First-principles data

Compound & Symmetry & System & Functional & Surface formation energy [J/m2] \\
\hline
CuCeOTe & P4/nmm & (1 0 0) surface plane, slab thickness = 8.1 Å & DFT-PBEsol & 0.71 \\